compound  symmetry  system  method  remark  result
zirconium(IV) silicate (ZrSiO₄)  #141  F-Al pair (F_O–Al_Si), charge 0, atom: Al with 3 O at 1.70 Å and 1 F at 1.76 Å, part of the defect  DFT (r2SCAN)  -  Bader charge of Al (ground state) 2.47 e
dimer-reconstructed Si(100)-(2×1) surface with each dimer atom capped by one F  -  etch step Br(g) → Br (on its neighbour Si), with the surface's Si-Si parted (the first reaction of Br• near the Si-Si dimer bond of (*Si)2(*SiF)SiF), 1.18 nm² slab cell  r²SCAN+rVV10  this method missed its lab check on barriers; a barrierless path may exist; a lower path may exist; another bond may react more easily; its electronic state is in doubt; other bonds change too; semilocal DFT tends to lower or remove radicals' barriers; the etchant has already bound at the start; the path was followed in a higher electronic state; the saddle may be that of another motion  activation barrier (from the start of the path) 0.28 eV